Computed values

According to HSE06 ΔSCF on r2SCAN+rVV10 geometries, a C atom (in C4H13N2Si; bonded to 3 H and N; C-N 1.45 Å; one of 2 alike) of the adsorbed product of the step O-H* + SiH(NMe2)3 → O-SiH(NMe2)2* + HNMe2 on chlorinated α-Al2O3(0001) slab with a terminal Cl density of 5.1 nm⁻² and a bridging OH density of 5.1 nm⁻² (adsorption density 0.73 nm⁻²) (remark: not checked against measurements; the product may have lower forms) has an E_B(C 1s) − E_B(C 1s, C bonded to 3 H and N in gas-phase SiH(NMe2)3) of 0.97 eV.

According to PBEsol on HSE06 geometries, the complex formed by an interstitial fluorine atom and silicon-site vanadium in 4H-carborundum (4H polytype, charge +1, spin 1/2, on the quasi-cubic site of Si, about C1 symmetry, nucleus: C with 4 Si at 1.96 to 1.98 Å and 1 V at 2.14 Å, 2.14 Å from the atom with the most spin) has an A_iso(¹³C) of -6.23 MHz, a dipolar ¹³C hyperfine coupling constant T (A∥ = a_iso + 2T) of 4.24 MHz and a site spin magnetisation (Voronoi-cell integration) of 0.045 electrons.

According to LAK on r2SCAN geometries, a Ga atom (bonded to 4 O; 3.60 Å from the defect) at an O vacancy with one H 2.7 Å away (charge -1; as H on metal; the missing O was bonded to 2 In and 1 Ga; the metals nearest to the vacant site are In at 1.5 Å, Ga at 1.7 Å, In at 2.9 Å, Zn at 3.2 Å and In at 3.3 Å) in amorphous In-Ga-Zn oxide (In:Ga:Zn = 3:1:1) (remark: such values missed their lab check; a learned potential made the glass; metals trap two of the electrons, and in HSE06 such forms are almost never as stable as charge +1; includes a lasting rearrangement of the glass) has a quadrupole interaction constant C_Q of the ⁷¹Ga nucleus of -15.9 MHz.

At the DFT-r2SCAN level, near-interfacial O_i defect in an a-Al2O3/a-InGaZn4O7 stack (a-Al2O3, 0.1 Å from interface 1, 2 O (q = +2) or 2 Al + 3 Zn (q = -2) neighbors, E_F at a-InGaZn4O7 VBM, chemical potential from the O2 molecule) (remark: one site in one model; its depth differs with its charge; not checked against measurements) shows a formation energy for a defect charge of +1 of 1.36 eV.